First-principles data

Formula, Symmetry, System, Theory, Remark, Result
MnFe₅CoGe, "Pm, #6", -, DFT-HSE06, doubtful: it includes the strain energy of another functional's geometry, ΔEf 0.05 eV per atom
Ag₂CoGeSe₄, "Pmn2₁, #31", -, BLYP, not the ground state, total magnetic moment per atom 0.35 μB/atom
Pt₃O₄, "Pm-3n, #223", -1.5% uniaxial strain along [001], DFT-PBEsol, doubtful, mean density of states in a window of roughly ±0.4 eV centred on EF 0.663 states/eV per atom
MnGe₂SSe₂, "Imm2, #44", -, DFT-r2SCAN, -, average volume per atom 20.9 Å³/atom